Simulation summary

r²SCAN+D4 predicts that monoclinic GeSiSe₄ (P2₁) has a calculated band gap of 1.9 eV.

r²SCAN+rVV10 predicts that cubic RuMoV₂ (Fm3̄m) has a calculated band gap of 0.0 eV.

DFT-HSE06 predicts that tetragonal MgBi₂La₄O₄ (I4/mmm) has a calculated band gap of 0.6 eV.

SCAN predicts that orthorhombic RuBa₄O₅ (Immm) has a calculated band gap of 0.0 eV.